Simulation summary

Calculations on a Si–W defect pair (Si_Hf–W_Hf) in monoclinic hafnium(IV) oxide [#14] (net spin 1 μB at charge +1 and 2 μB at charge 0, in a metastable form at charge 0) with HSE06 hybrid DFT (remark: such values missed their lab check) yield a full width at half maximum of the emission band at 0 K for electron capture at charge +1 of 0.54 eV. With HISS, we obtain for a vacancy–F defect pair (V_Si–F_i) in 4H-carborundum (on the hexagonal site of Si, net spin 1 μB at charge 0 and 2 μB at charge -1) (remark: the spin is unsure; may be a broken-symmetry spin state; such values missed their lab check) a full width at half maximum of the emission band at 0 K for electron capture at charge 0 of 0.28 eV and an emission bandwidth at 0 K for hole capture by a center of charge -1 of 0.41 eV. Calculations on B on Si's site next to S on Si's site in diamond cubic Si [Fd-3m] (net spin 0 μB at charge +1 and 1 μB at charge 0) with HISS (remark: such values missed their lab check) yield a full width at half maximum of the emission band at 0 K for electron capture at charge +1 of 0.09 eV and an emission bandwidth at 0 K for hole capture by a center of charge 0 of 0.12 eV. Calculations on a Mg–vacancy defect pair (Mg_Ga–V_Ga) in gallium mononitride (net spin 2 μB at charge 0 and 3 μB at charge -1, in a metastable form at charge 0) with DD-r2SCAN (remark: may be a broken-symmetry spin state; the spin is unsure; such values missed their lab check) yield an emission bandwidth at 0 K for hole capture by a center of charge -1 of 0.40 eV.